DFT results

Q: What does transition-state theory on optB88-vdW//r2SCAN+rVV10 give for the reaction O-H* + Ru(tmm)(CO)3 → O-Ru(CO)3(tmm·H)* (Ru(tmm)(CO)3 = tricarbonyl(trimethylenemethane)ruthenium) at a full inhibitor layer of trimethoxy(phenyl)silane (bound by SiPh(OMe)3 + H* → SiC8H11O2* + CH4O; 2.1 per nm²) on amorphous SiO2 film surface with an areal OH density of 4.1/nm² (1.45 nm² cell, gas at 10 Pa) (remark: not checked against measurements; one patch of a glass that a learned potential made; the product can fall back, so it assumes a further step that takes 1 s; the slab has a lower form; with estimated vibrations)?
A: The log10 of the net rate per site in s⁻¹, ignoring competing reactions (150 °C) is -13.8, the log10 of the net rate per site in s⁻¹, ignoring competing reactions (250 °C) is -13.9 and the log10 of the net rate per site in s⁻¹, ignoring competing reactions (350 °C) is -14.0.